Simulation summary

With HSEsol, we obtain for RuRhAl2 (Fm-3m) a D(E) averaged from about 0.2 eV below to about 0.2 eV above EF of 0.206 states/eV per atom and a Fermi-surface average of vF of 10.99 10⁵ m/s.